monoclinic HfO2 [P21/c], N on O's site next to N on O's site, on the O site with 4 Hf neighbours at a mean 2.20 Å and the O site with 4 Hf neighbours at a mean 2.20 Å, net spin 1 μB at charge -1 and 0 μB at charge -2, in a metastable form at charge -2
functional: DD-r2SCAN
remark: one charge is never the lowest (negative U); the pair isn't bound at some charges; the host also self-traps holes; such barriers missed their lab check, and real ones can be far lower
Marcus capture barrier (hole capture at charge -2): 0.40 eV